{"compound": "dangling bond on twofold Si-coordinated N with H added near the Si2N2O/Si(001) interface", "system": "0.4 Å into the a-Si2N2O from interface 1", "method": "r2SCAN", "remark": "one site in one model; a lower structure may be missing; not checked against measurements", "binding energy (positive if bound) relative to interstitial H 4.5 Å into the amorphous Si2N2O (Fermi level at the VBM of Si) [eV]": -0.62}